Simulation summary

near-interfacial V_O in an amorphous HfO2/In2O3 bilayer, both layers amorphous, 6.5 Å into the amorphous In2O3 from interface 1, at a site bonded to 4 In, Fermi level at the VBM of amorphous In2O3, against O2 molecules by r2SCAN (remark: one site in one model; a lower structure may be missing; not checked against measurements) -> E_f (q = +2) 0.48 eV
near-interface Si dangling bond with three O back-bonds at SiO2/Si-strained Si0.75Ge0.25(001), 3.6 Å into the amorphous SiO2 from interface 2, total charge 0, reaction: Si• + H2 → Si-H + H by HSE06 (remark: one path at one site in one model; this method missed its lab check) -> activation energy of the forward reaction 0.47 eV
hexagonal ruthenium metal (Ru) (P63/mmc), F_i defect, most stable site, F next to 4 Ru, F taken from F2 gas by RPBE on rescaled r2SCAN geometries (remark: not checked against measurements) -> dissolution energy neglecting zero-point vibrations 3.61 eV, zero-point-corrected dissolution energy (zero-point term from r²SCAN) 3.68 eV
gas-phase dissociative ionization e⁻ + WMe5 → WMe4 + CH3⁺ + 2 e⁻ by PBE0-D3(BJ)//ωB97X-D3(BJ) (remark: not checked against measurements) -> 0 K thermochemical limit for the reaction 11.66 eV
Cu(111) surface reaction H* + ZnI* → HI* + Zn* by harmonic transition-state theory on rev-vdW-DF2 (remark: this method missed its lab check on barriers; only an estimate, as no saddle converged) -> log10 of the reverse rate coefficient in s⁻¹ per surface site at 300 °C, for unit coverages of the reacting species 12.5
flake-C13 adsorbed on Rh(211), flake-C13: three fused rings of six bare carbon atoms, around one that they share by optB88-vdW//rev-vdW-DF2 (remark: the same calculation in rev-vdW-DF2 missed its lab check) -> ΔE_form (ref. CH4(g) and H2(g)) 20.38 eV
t-phase Hf0.5Zr0.5O2 (space group P42/nmc), clamped to the polar phase's (011) plane at -2% biaxial strain, in its own lowest orientation, one quasi-random Hf16Zr16O64 cell by r2SCAN+rVV10 -> density (ρ) 8.459 g/cm3
pair of neutral Y and Ba atoms in vacuum, lowest electronic state found, relative to the separate atoms by scalar-relativistic PBE0 (remark: not checked against measurements) -> E_int at R = 0.8 Å 631.0 eV, E_int at R = 0.9 Å 408.1 eV, E_int at R = 1 Å 274.6 eV, E_int at R = 1.1 Å 188.6 eV, E_int at R = 1.2 Å 130.8 eV, E_int at R = 1.3 Å 91.14 eV